formula  symmetry  theory  remark  result
PrAsTe (1 0 1) surface  Pnma, No. 62  r2SCAN  4f levels left out  ionization energy 4.20 eV
Ba3Ni2O6  I4/mmm, No. 139  r2SCAN  the magnetic order is undecided  net moment 0.00 μB/atom